According to PET-OMat-S (machine-learned potential), the (010) surface of In5Cl3I2 (C2/m) (4.8 Å film) has a surface energy per unit area of 0.05 J m-2.

At the r2SCAN level, the (11-20) surface of Ir3Zn (P-6m2) (5.4 Å film) shows a calculated band-gap energy of 0.00 eV.

At the PBEsol level, a Ge-on-C substitution (site 2 of 3) in NbSi4C5 (I-4m2, #119) (1 in 25) shows a DOS within ~0.4 eV of EF of 0.278 states/eV per atom.

At the r²SCAN+rVV10 level, a Pt-on-Ir substitution (site 2 of 2) in RuIr3 (I4/mmm, #139) (1 in 24) (remark: doubtful) shows a ΔE_sub of 0.29 eV.

According to PBEsol, the neutral B vacancy (site 1 of 3) in BaYB12 (P4/mmm, #123) (28-atom cell, from the pure elements) has a defect formation enthalpy ΔHf of 4.30 eV.

At the HSE06 level, a Si-on-Ga substitution in MAX-phase Nb2GaC (1 in 8) shows a DOS within ~0.4 eV of EF of 0.316 states/eV per atom.

At the optB88-vdW level, the (111) facet of ScRh3 (Pm-3m, #221) (6.7 Å film) shows a workfunction of 4.70 eV.

According to PBEsol, the (101) facet of CaRhSi (P4/nmm, #129) (14.0 Å film) has a workfunction of 4.22 eV.